First-principles data

Within PET-OMat-S (machine-learned potential), lithium magnesium manganese oxide (Li2MgMn3O8) [R-3m] (-2.4% [0001] uniaxial strain) is found to have a cell volume per atom of 10.1 Å^3/atom.